Task: estimate the HSE06-D3(BJ)//r²SCAN+rVV10 with a ωB97M-V cluster correction result for the etch step (*O)2SiF2 + HF(g) + HF(g) → (*O)SiF3 + *OH + HF(g) (HF breaking the Si-O back bond, with a second HF as the proton's relay) on α-quartz SiO2(0001) with 9.7 × 10¹⁴ F atoms/cm² (1.44 nm² supercell) (remark: not checked against measurements).
Answer: co-adsorption energy of both molecules before reaction (negative if bound) -0.52 eV, reaction energy (from the separated reactants to the separated products) -0.01 eV and reaction energy (from the separated reactants to the adsorbed products, before desorption) -0.26 eV

Task: estimate the HSE06-D3(BJ)//r²SCAN+rVV10 with a CCSD(T) cluster correction result for the etch step (*Si)GeHF2 + HF(g) + H2O(g) → *SiH + GeHF3(g) + H2O(g) (HF breaking the last Ge-Si back bond, with H2O as the proton's relay) on Si(111):H (1 H per top Si) (1.15 nm² supercell) (remark: not checked against measurements).
Answer: co-adsorption energy of both molecules before reaction (negative if bound) -0.74 eV, reaction energy (from the separated reactants to the separated products) -0.06 eV, reaction energy (from the separated reactants to the adsorbed products, before desorption) -0.41 eV and desorption energy of both gaseous products 0.35 eV